DFT results

PBE+D3(BJ) run on SiSe2 (Ibam), -1.5% biaxial strain in the (100) plane finished: static dielectric constant = 7.2
DFT-PBEsol run on w-boron nitride, +3% [11-20] uniaxial strain, lateral dimensions fixed finished: static dielectric constant = 7.0 [measured: unstrained BN (cubic): static permittivity 7.1 (polycrystal, 298 K, hot-pressed compact of crystallites, infrared reflectivity oscillator analysis)]
DFT-PBE run on wurtzite zinc monoxide (P6_3mc) (remark: doubtful) finished: static dielectric constant = 11.1 [measured: static permittivity 8.75]
DFT-PBE run on rhombohedral MgZnO2 (R3m), +2% biaxial strain parallel to (10-10), zero out-of-plane strain finished: static dielectric constant = 8.5
DFT-r2SCAN run on orthorhombic SnWO5 (Pmc2_1), +2% [001] uniaxial strain, lateral dimensions fixed finished: static dielectric constant = 8.0
DFT-PBEsol run on hexagonal strontium monoxide (P6_3/mmc) finished: static dielectric constant = 14.4 [measured: SrO (cubic, Fm-3m): static permittivity 13.3]
r2SCAN+D3(BJ) run on tetragonal YPaO4 (I4_1/amd) finished: static dielectric constant = 21.6
DFT-PBEsol run on orthorhombic HfSnO4 (Cmmm), biaxially strained by +1% in the (001) plane finished: static dielectric constant = 17.3
DFT-PBEsol run on strontiofluorite (strontium difluoride) finished: static dielectric constant = 7.3 [measured: static permittivity 6.5 (fluorite, 298 K)]
DFT-PBE run on hexagonal tungsten dinitride (P6_3/mmc), uniaxial strain ∥ [0001]: -1.2% finished: static dielectric constant = 14.2
DFT (LDA) run on SnSi3C4 (P-43m), +1.6% uniaxial strain along [111], other dimensions held finished: static dielectric constant = 11.6
PBE+D3(BJ) run on fluorite-type mercury difluoride (remark: doubtful) finished: static dielectric constant = 12.3